Computed values

When Ga substituting for Zn in Zn2Sn2PSb3 in C2 (1 in 8) is calculated with HSE06 hybrid DFT, the calculated largest E_g near the Fermi energy is 0.347 eV and the calculated occupied-unoccupied gap is 0.000 eV.

We ran HSE06 hybrid DFT on CaGa4O7 in C2/c and found that its calculated largest E_g near the Fermi energy is 4.506 eV and its calculated occupied-unoccupied gap is 4.506 eV.

We ran HSE06 hybrid DFT on I substituting for Br (I_Br) (5-fold site) in MgLi2Br4 in Cmmm, orthorhombic (12.5% I) and found that its calculated largest E_g near the Fermi energy is 5.204 eV and its calculated occupied-unoccupied gap is 5.204 eV.

When Cs substituting for Rb (Cs_Rb) (site 1 of 2) in RbCl in R3m, rhombohedral (1 in 14) is calculated with M05, the calculated largest E_g near the Fermi energy is 6.713 eV and the calculated occupied-unoccupied gap is 6.713 eV. Experiment gives undoped RbCl (Fm-3m) a band gap of 8.3 eV.